| formula | functional | remark | result |
|---|---|---|---|
| molybdenum adatom on rhodium (111) | transition-state theory on r2SCAN+rVV10 with PBEsol's prefactor | this method missed its lab check on barriers; the slab's magnetism may be an artefact | k_hop per path along the easiest direction (T = 25 °C) 150000 s⁻¹; k_hop per path along the easiest direction (T = 100 °C) 4.4e+06 s⁻¹; k_hop per path along the easiest direction (T = 250 °C) 2.2e+08 s⁻¹; k_hop per path along the easiest direction (T = 400 °C) 1.9e+09 s⁻¹ |
| a single Ru adatom on Co(0001) under 1.5% of biaxial tension | transition-state theory on RPBE | not checked against measurements; only a scale, as the barrier is under 3 kT | k_hop per path along the easiest direction (T = 250 °C) 1.4e+11 s⁻¹; k_hop per path along the easiest direction (T = 400 °C) 2.6e+11 s⁻¹ |
| a single Cl adatom on Ir(111) | transition-state theory on RPBE with r2SCAN+rVV10's prefactor | the same calculation in r2SCAN+rVV10 missed its lab check on barriers | k_hop per path along the easiest direction (T = 25 °C) 2.8e+10 s⁻¹; k_hop per path along the easiest direction (T = 100 °C) 7.5e+10 s⁻¹ |
| a single Ru adatom on Ta(110) under 1.5% of biaxial compression | transition-state theory on RPBE with r2SCAN+rVV10's prefactor | not checked against measurements | k_hop per path along the easiest direction (T = 25 °C) 47 s⁻¹; k_hop per path along the easiest direction (T = 100 °C) 6300 s⁻¹; k_hop per path along the easiest direction (T = 250 °C) 1.6e+06 s⁻¹; k_hop per path along the easiest direction (T = 400 °C) 3.6e+07 s⁻¹ |